V3Ta2WC6 [P4mm, No. 99] | vdW-DF2 | density of states within about 0.4 eV of the Fermi level 0.498 states/eV per atom
Sn2Ge4SiC [Fmm2, No. 42] | r²SCAN | density of states within about 0.4 eV of the Fermi level 0.057 states/eV per atom | highest zone-centre vibration of the computed cell 551.1 cm⁻¹
Zr2Co2Zn [C2/m] | DFT-LDA | density of states within about 0.4 eV of the Fermi level 0.918 states/eV per atom
Ta6SeS [Pm-3, No. 200] | OFR2 | density of states within about 0.4 eV of the Fermi level 0.487 states/eV per atom
ScZrTi2Sb2 [I4mm] | r2SCAN+SOC | density of states within about 0.4 eV of the Fermi level 0.810 states/eV per atom
BaMgPdCd [Cm, No. 8] | AM05 | density of states within about 0.4 eV of the Fermi level 0.566 states/eV per atom
NbSn2PtSe8 [P2/m, No. 10] | DFT-LDA (remark: doubtful: it relaxed to a cell whose proportions differ from the given one's by over 8%) | density of states within about 0.4 eV of the Fermi level 0.430 states/eV per atom
V2Fe3Al [P4/mmm, No. 123] | GGA-PBEsol | density of states within about 0.4 eV of the Fermi level 0.889 states/eV per atom | spin polarisation near the Fermi level 31.10 % | largest spin moment on one atom 0.863 μB
SrCaY4Ag4Au2 [Imm2, No. 44] | GGA-PBEsol | density of states within about 0.4 eV of the Fermi level 0.682 states/eV per atom | shear modulus (Hill average) 27.70 GPa | Young's modulus (Hill average) 72.61 GPa | highest zone-centre vibration of the computed cell 172.4 cm⁻¹ | energy of mixing from CaY2Ag2Au and SrY2Ag2Au in the I4mm structure 3.894 meV/atom | Poisson's ratio (Hill average) 0.311
In2CuGa3O6 [C2/m, No. 12] | r2SCAN+SOC | density of states within about 0.4 eV of the Fermi level 0.206 states/eV per atom
Ag4AuSn [C2] | r2SCAN+SOC | density of states within about 0.4 eV of the Fermi level 0.255 states/eV per atom | energy of mixing from Au5Sn and Ag5Sn in the R32 structure -30.78 meV/atom
CaPdRuSiGe [C2221, No. 20] | SCAN | density of states within about 0.4 eV of the Fermi level 0.356 states/eV per atom | energy of mixing from CaPdRuGe2 and CaPdRuSi2 in the I-4m2 structure -2.818 meV/atom
rutile WO2 | GGA-PBEsol | density of states within about 0.4 eV of the Fermi level 0.268 states/eV per atom | highest zone-centre vibration of the computed cell 742.3 cm⁻¹
NbVRh2Pt2Zn2 [C222, No. 21] | r²SCAN | density of states within about 0.4 eV of the Fermi level 0.460 states/eV per atom | spin polarisation near the Fermi level 25.18 % | highest zone-centre vibration of the computed cell 260.2 cm⁻¹ | largest spin moment on one atom 1.128 μB | energy of mixing from NbRhPtZn and VRhPtZn in the I-4m2 structure -0.944 meV/atom
MgZn2-type Na2K | GGA-PBEsol | density of states within about 0.4 eV of the Fermi level 0.564 states/eV per atom | shear modulus (Hill average) 3.06 GPa | Young's modulus (Hill average) 7.86 GPa | elastic constant C11 10.50 GPa | elastic constant C12 4.27 GPa | elastic constant C13 3.38 GPa
Mg4Mn4Si3Ge [I4mm, No. 107], +0.5% axial strain in the [110] direction | HSE (remark: not the ground state) | density of states within about 0.4 eV of the Fermi level 0.282 states/eV per atom | spin polarisation near the Fermi level -17.41 % | largest spin moment on one atom 4.166 μB